First-principles data

According to DFT-r2SCAN, interstitial aluminum (Al_i) diffusion in TiSi2 (space group Cmcm, No. 63) (a < c < b) has a magnetic moment of Al (at the transition state) of 0 μB, a relaxation volume (at the transition state) of 25.9 Å³, a shortest Al-Si distance (at the transition state) of 2.28 Å and a shortest Al-Ti distance (at the transition state) of 2.52 Å.